Au₂O₃ [#43], oxygen-site chlorine (ClO), 8a position with (x, y, z) = (0, 0, 0.06) by DD-RSH-CAM => (+/0) CTL above the VBM 2.07 eV, (+/0) CTL below the CBM 1.01 eV, (0/−) CTL above the VBM 2.36 eV, (0/−) CTL below the CBM 0.72 eV